Q: What does r2SCAN+rVV10 give for AgCuBrCl₂ (#2)?
A: The distance to the next valence band of its spin is 0.00 eV.

Q: What does r2SCAN+U give for the bismuth manganese rhodium oxide BiMnRhO₆ (#102)?
A: The electrons per atom (filled shells, Bi 6s) is 1.1, the band centre from the Fermi level (filled shells, Bi 6s) is -9.76 eV, the electrons per atom (filled shells, Bi 6p) is 1.1, the band centre from the Fermi level (filled shells, Bi 6p) is -5.58 eV, the electrons per atom (filled shells, Mn 3d) is 4.8 and the band centre from the Fermi level (filled shells, Mn 3d) is -4.74 eV.

Q: What does HSE give for C₁₂H₁₂N₂O₈S (#2)?
A: The theoretical band gap is 4.17 eV.

Task: estimate the r²SCAN result for BaNi₄Au₈ intermetallic (#139).
Answer: volume 17.1 Å³ per atom